First-principles data

HSE06 on r2SCAN geometries (VASP) run on germanium (Fd3̄m), Ar interstitial at an extrinsic (111) SF, charge 0, relative to its lowest site in the bulk (remark: not checked against measurements) finished: site energy at 0.4 Å from the fault center with 4 Ge neighbors = 0.013 eV, site energy at 3.3 Å from the fault center with 6 Ge neighbors = -1.423 eV
CCSD(T)//ωB97X-D3(BJ) run on ligand-exchange pathway from CrO₂Cl₂ + AlH₃ to CrH(O)₂Cl + AlH₂Cl in the gas phase (remark: not checked against measurements; its basis overbinds saddles with such heavy atoms, so the barrier is probably too low) finished: Δ‡H at 298 K (singlet PES, referenced to separated reactants) = -15.7 kJ mol⁻¹